Simulation summary

Pb2CdI6 (P-31m), at 3 GPa by HSE06+D3 => change in volume -14.71 %
MoAs2 (C2/m), started as C2/m by LDA => density of states within about 0.2 eV of the Fermi level 0.373 states/eV per atom
Al₃BP₃As (Pmm2, #25), +0.75% equibiaxial strain in (001) by r2SCAN (remark: doubtful) => static permittivity 10.3
Zr₂AgZn (P4/mmm, #123) by mBEEF => calculated band gap 0.00 eV